According to LAK on r2SCAN geometries, an O atom (bonded to 1 In and 3 Ga; to 1 In and 2 Ga without the defect; 2.87 Å from the defect) at an O vacancy (charge +2; the missing O was bonded to 2 In and 2 Ga; nearest metals Ga at 2.0 Å, Ga at 2.3 Å, In at 2.5 Å, In at 2.5 Å and Ga at 3.0 Å) in amorphous InGaZnO4 (cooled at 3 K/ps) (remark: such values missed their lab check; a learned potential made the glass) has a quadrupole coupling C_Q of ¹⁷O of -2.95 MHz.
At the HSE06 on r2SCAN geometries level, Si3Ge (P-4m2) with Al on 6.25% of the Ge sites (7.5×10²⁰ cm⁻³) (ordered alloy, periodic array of neutral dopants, at the undoped r2SCAN lattice, no spin-orbit coupling) (remark: this method missed its lab check) shows an optical effective mass of the holes of 0.348 m_e and a unscreened plasma energy of 1.73 eV.
At the PBE0-D3(BJ) on r2SCAN+rVV10 geometries level, one CO molecule in hydrogenated amorphous silicon nitride (SiN:H) with 20% H (modelled as Si44N62H26) (at one cell's lowest site, centred 2.07 Å from the nearest atom of the undisturbed glass, closest contact C to H 2.00 Å) (remark: not checked against measurements; the glass is a bond-switching model; for the intact gas, which may also react with the glass) shows a solution energy (from the free gas, negative if bound) of 0.16 eV.
According to scalar-relativistic r2SCAN, an isolated pair of neutral He and O atoms (lowest electronic state found, relative to the separate atoms) (remark: not checked against measurements) has an interaction energy (0.6 Å apart) of 17.45 eV, an interaction energy (0.7 Å apart) of 8.930 eV, an interaction energy (0.8 Å apart) of 5.159 eV, an interaction energy (0.9 Å apart) of 3.535 eV, an interaction energy (1 Å apart) of 2.867 eV and an interaction energy (1.1 Å apart) of 2.626 eV.